Simulation summary

Within binary-encounter-Bethe (BEB) theory on G0W0 levels//ωB97X-D3(BJ), gaseous AlMe(vinyl) (name: methyl(vinyl)aluminium) (remark: not checked against measurements) is found to have an electron energy at the peak of the ionization cross section of 63 eV.
Within DFT (r2SCAN), an extra Br atom in amorphous Ru50Ta50 (in one cell, at the highest saddle of the easiest endless path, with nearby atoms Ru 2.36, Ru 2.42, Ta 2.54, Ta 2.54, Ta 2.61, Ta 2.64 Å away) (remark: a learned potential made the glass; no mode is imaginary here, as the unstable one also moves the host) is found to have a vibrational frequency of Br in the fixed host (lowest of three modes) of 152 cm⁻¹, a vibrational frequency of Br in the fixed host (middle of three modes) of 228 cm⁻¹ and a vibrational frequency of Br in the fixed host (highest of three modes) of 267 cm⁻¹.
Within HSE06 on r²SCAN geometries, an In atom (bonded to 5 O at 2.04 to 2.43 Å) in amorphous In-Ga-Zn-O (In:Ga:Zn = 4:1:1) (pristine structure from quench run 6) (remark: such values missed their lab check, which had only other elements; a learned potential made the glass) is found to have a quadrupole coupling C_Q of ¹¹⁵In of -316 MHz.
A neutral S atom on Si's site in H-covered Si(001)-2×1, strained by −3.0% in its plane (2.22 nm² cell) was studied in r²SCAN+rVV10 (remark: a carrier lies partly on the slab's underside; includes a rearrangement of the surface), where its Hirshfeld charge of the S atom (in the top atomic layer) equals 0.07 e, its Hirshfeld charge of the S atom (in the second atomic layer) equals 0.01 e and its Hirshfeld charge of the S atom (in the third atomic layer (under a dimer row)) equals 0.02 e.